DFT results

We ran ωB97M-V/SMD//B3LYP-D4 with 12 explicit outer waters on the formation of [CoF₅(H₂O)]²⁻ from [CoF₄(H₂O)₂]⁻ and F⁻ with loss of H₂O in aqueous solution (remark: this method missed its lab check; the method's mean absolute error on like measurements is 1.8 log units; a species may have a lower form) and found that its log10 of the binding constant at 25 °C is -1.5 and its standard Gibbs energy of reaction at 25 °C is 8.5 kJ/mol.
We ran ωB97M-V/C-PCM//B3LYP-D4 with no outer waters on aqueous complex formation ([Ni(H₂O)₆]^2+ + CN^- = [Ni(CN)(H₂O)₅]^+ + H₂O) (ligand, in any protonation state: cyanide) (remark: the same calculation in ωB97M-V/SMD missed its lab check) and found that its log10 of the binding constant at 25 °C is 12.8.
When the aqueous equilibrium [Ag(H2O)4]⁺ + SO4²⁻ ⇌ [Ag(SO4)(H2O)3]⁻ + H2O (ligand, in any protonation state: sulfate) is calculated with r2SCAN-D4/SMD//B3LYP-D4 with 12 explicit outer waters (remark: the same calculation in ωB97M-V/SMD missed its lab check; the method's mean absolute error on like measurements is 1.9 log units), the log10 of the binding constant at 25 °C is -0.2.
We ran PBE0-D3(BJ)/SMD//B3LYP-D4 with 12 explicit outer waters on aqueous complex formation ([Hg(H₂O)₆]^2+ + NO₃^- = [Hg(NO₃)(H₂O)₅]^+ + H₂O) (ligand, in any protonation state: nitrate) (remark: the same calculation in ωB97M-V/SMD missed its lab check; the method's mean absolute error on like measurements is 2.2 log units) and found that its log10 of the binding constant at 25 °C is 2.5.
We ran r2SCAN-D4/SMD//B3LYP-D4 with no outer waters on the reaction [Y(H₂O)₈]³⁺ + Cl⁻ ⇌ [YCl(H₂O)₇]²⁺ + H₂O in aqueous solution (remark: the same calculation in ωB97M-V/SMD missed its lab check; the method's mean absolute error on like measurements is 8.8 log units) and found that its log10 of the binding constant at 25 °C is 6.1.
We ran r2SCAN-D4/SMD//B3LYP-D4 with 12 explicit outer waters on the reaction [In(H₂O)₆]³⁺ + C₃H₃N₂⁻ ⇌ [In(C₃H₄N₂)(OH)(H₂O)₄]²⁺ + H₂O in aqueous solution (ligand, in any protonation state: pyrazole) (remark: the same calculation in ωB97M-V/SMD missed its lab check; the method's mean absolute error on like measurements is 1.9 log units; a structure keeps a stray imaginary mode) and found that its log10 of the binding constant at 25 °C is 12.1.
When the aqueous ligand exchange [Ga(H₂O)₆]³⁺ + C₄H₄O₆²⁻ → [Ga(C₄H₄O₆)(H₂O)₄]⁺ + 2 H₂O (ligand, in any protonation state: L-tartrate) is calculated with ωB97M-V/C-PCM//B3LYP-D4 with no outer waters (remark: the same calculation in ωB97M-V/SMD missed its lab check), the log10 of the binding constant at 25 °C is 32.7.
We ran ωB97M-V/SMD//B3LYP-D4 with no outer waters on the substitution of C₆H₅N₃ for H₂O in aqueous [Fe(H₂O)₆]²⁺ to form [Fe(C₆H₅N₃)(H₂O)₅]²⁺ (ligand, in any protonation state: benzotriazole) (remark: this method missed its lab check; the method's mean absolute error on like measurements is 8.1 log units) and found that its log10 of the binding constant at 25 °C is -0.1 and its standard Gibbs energy of reaction at 25 °C is 0.6 kJ/mol.
We ran ωB97M-V/C-PCM//B3LYP-D4 with no outer waters on the aqueous equilibrium [Ru(NH3)4(H2O)2]³⁺ + NH3 ⇌ [Ru(NH3)5(H2O)]³⁺ + H2O (remark: the same calculation in ωB97M-V/SMD missed its lab check) and found that its log10 of the binding constant at 25 °C is 9.2.
When the reaction [Au(H₂O)₄]³⁺ + CH₂N₅⁻ ⇌ [Au(CH₃N₅)(OH)(H₂O)₂]²⁺ + H₂O in aqueous solution (ligand, in any protonation state: 5-aminotetrazolate) is calculated with DLPNO-CCSD(T)/CBS//B3LYP-D4 plus ωB97M-V/SMD solvation with no outer waters (remark: the same calculation in ωB97M-V/SMD missed its lab check; the method's mean absolute error on like measurements is 9.5 log units), the log10 of the binding constant at 25 °C is 39.8.
We ran PBE0-D3(BJ)/SMD//B3LYP-D4 with 12 explicit outer waters on [Ru(H₂O)₆]³⁺(aq) + C₆H₈N₃O₂⁻(aq) ⇌ [Ru(C₆H₈N₃O₂)(H₂O)₃]²⁺(aq) + 3 H₂O (ligand, in any protonation state: L-histidinate) (remark: the same calculation in ωB97M-V/SMD missed its lab check; the method's mean absolute error on like measurements is 2.2 log units) and found that its log10 of the binding constant at 25 °C is 27.6.
We ran PBE0-D3(BJ)/SMD//B3LYP-D4 with no outer waters on the aqueous equilibrium [SbF3(H2O)2] + F⁻ ⇌ [SbF4(H2O)]⁻ + H2O (remark: the same calculation in ωB97M-V/SMD missed its lab check; the method's mean absolute error on like measurements is 8.8 log units) and found that its log10 of the binding constant at 25 °C is 13.4.